DFT results

Compound & Case & Method & Remark & BE(Ir 4f7/2) relative to the Fermi edge with single-line experimental calibration [eV] & ΔEB(Ir 4f7/2) relative to the substrate line [eV] \\
\hline
Ir(111) with one fcc-bound O atom per four top-layer Ir atoms (2×2 periodicity) & surface Ir atom (bonded to 9 Ir, and to As of the adsorbate; 1.2 Å below the adsorbate-free surface's top heavy atom) beside intact adsorbed AsH3, coverage 0.98 per nm² & RPBE ΔSCF on r2SCAN+rVV10 geometries & its lab check passed, but had no case like this & 60.51 & -0.30 \\